DFT results

the gas-phase insertion NiCl2 + SiF2 → Ni(SiClF2)Cl
functional: ωB97X-D3(BJ)
remark: the bond is only partly broken in the product
Hirshfeld charge on Ni in the product: 0.07 e
Hirshfeld charge on Si in the product: 0.50 e